First-principles data

Compound  Symmetry  System  Functional  Remark  Result
NdRu₂Ir₂B₄  I4₁cd  -  r2SCAN+rVV10  4f moments left out  magnetization M 0.00 μ_B/atom
BaCd2Pb2  I4/mmm  -  r2SCAN, for the best-conducting or the mean polarisation  -  first plasmon energy E_p (best-conducting or mean polarisation) 9.34 eV
NaCu₄Sb₂  R3̄m  -  DFT (r2SCAN)  -  magnetization M 0.00 μ_B/atom
V₂IrB₂  Cmmm  -  DFT (r2SCAN)  -  formation enthalpy -0.75 eV/atom
CsAsH2  Amm2  -  r2SCAN+rVV10  -  pressure dependence of the mean index of refraction d⟨n⟩/dP 64.16 10⁻³ per GPa; maximum stress-optic coefficient 33.4 per TPa; highest AO figure of merit for longitudinal acoustic waves 144.59 10⁻¹⁵ s³/kg; highest value of the Brillouin figure n⁷p²/(ρv) 1373 10⁻⁹ m² s/kg
Ge₂AsS₂  C2/m  -  hybrid DFT (HSE06)  -  calculated minimum direct band gap 1.52 eV
LiThSb₂  P4/nmm  -  DFT (PBEsol)  -  ρ(300 K) for 8 nm × 8 nm wire 40.0 micro-ohm cm
TiSnTe  P4/nmm  -  DFT (PBEsol)  -  magnetization M 0.00 μ_B/atom
Sr₂Cu₂HfS₅  C2/m  -  hybrid DFT (HSE06)  -  calculated minimum direct band gap 1.33 eV
ErScO₃  R3̄  -  DFT (r2SCAN)  4f moments left out  magnetization M 0.00 μ_B/atom
BaSbSe₂I  Pnma  -  r2SCAN+rVV10  -  V/N 33.2 A^3/atom
BaPtF₆ (barium hexafluoridoplatinate(IV))  R3̄  temperature: 300  DFT (r2SCAN)  -  four-phonon scattering rate of heat-carrying phonons normalized to their total rate at room temperature (Boltzmann equation, r2SCAN functional) 15 %; κ-weighted median phonon MFP (r2SCAN, BTE, 300 K) 11.3 nm
TaNbTe₂I₂  Cm  -  r2SCAN+rVV10  -  formation enthalpy -0.54 eV/atom
Li4H3  P4/mmm  -  rev-vdW-DF2  -  magnetization M 0.00 μ_B/atom
Heusler ScAu₂Al  -  compare: mixture  BEEF-vdW  -  formation energy calculated with the BEEF-vdW functional -0.654 eV/atom; BEEF-vdW ensemble standard deviation of the formation energy 0.135 eV/atom; spread in the energy relative to the mixture of competing phases 46 meV/atom; ensemble probability of stability against decomposition into its competing phases 63 %
Bi₆TeO₁₂  R3̄  -  DFT (r2SCAN)  -  calculated band gap 2.91 eV